Simulation summary

With r²SCAN, we obtain for CuBe8Ge4Si3P16 (I-4) a net magnetic moment μ of 0.0 Bohr magnetons per atom.
Calculations on SrNiZr7O16 (strontium nickel zirconium oxide) (P1, no. 1) with r2SCAN0 (remark: the magnetic order is undecided) yield a net magnetic moment μ of 0.1 Bohr magnetons per atom.
With r²SCAN, we obtain for CoZr7O16 (cobalt zirconium oxide) (P1, no. 1) a net magnetic moment μ of 0.0 Bohr magnetons per atom.
With r2SCAN+rVV10, we obtain for Hg3TeS2 (C2, no. 5) a net magnetic moment μ of 0.0 Bohr magnetons per atom.